* As3 Cd2 P1 Si2 (#1), P1 order with 58% unlike pairs: HSE06 (remark: doubtful: it includes the strain energy of another functional's geometry) relative energy E_rel (reference: C2 ordering) 115.3 meV/atom